DFT results

Task: estimate the HSE06 result for ordered Ga0.25Al0.25In0.5Sb0.25As0.75 (Pmm2).
Answer: transverse speed of sound in a polycrystal 2.567 km/s and elastic Debye temperature 283.1 K

Q: What does r²SCAN+D3(BJ) give for Ca2OsO6 (P-3)?
A: The lowest optical phonon at the zone centre (negative if imaginary) is 109.3 cm⁻¹, the mean electronic relative permittivity is 7.221 and the long-wavelength refractive index (mean over directions) is 2.687.

Task: estimate the PET-MAD-S 1.6 (machine-learned potential) result for Mg2AsP7 (P1) (+2% biaxial strain in the (001) plane) (remark: without LO-TO splitting).
Answer: highest zone-center phonon 451 cm⁻¹

Q: What does PET-OMat-S (machine-learned potential) give for Na2ZnSnSTe3 (Cm) (remark: without LO-TO splitting)?
A: The highest zone-center phonon is 284 cm⁻¹.

Task: estimate the r2SCAN result for FeTaF6 (Fm-3m) (-1% uniaxial strain along [001]).
Answer: magnetic moment 0.38 μB per atom

Task: estimate the PBEsol result for Li2AcGaSe3S (Cm) (remark: without LO-TO splitting).
Answer: highest zone-center phonon 366 cm⁻¹

Task: estimate the r2SCAN result for Ga6P2AsSb3 (P3m1) (uniaxially strained by +1.2% along [0001]) (remark: without LO-TO splitting).
Answer: highest zone-center phonon 348 cm⁻¹

Task: estimate the HSE03 result for GaBP2 (R3m) (uniaxially strained by -1.5% along [1-100]).
Answer: theoretical band gap 0.69 eV